Crystal & System & Theory & Remark & ²⁵Mg Fermi contact term a$_{iso}$ [MHz] & b(²⁵Mg) = (A∥ − a)/2 [MHz] \\
\hline
periclase (MgO) & Al substitutional on Mg adjacent to a vacant Mg site (Al$_{\mathrm{Mg}}$–Va$_{\mathrm{Mg}}$), charge +1, spin 1, about C2v symmetry, nucleus: Mg with 6 O at 2.01 to 2.23 Å, 2.23 Å from the atom with the most spin, mean of 2 alike & PBEsol on HSE06 geometries & the isotropic part lacks core polarization & 1.40 & -0.26 \\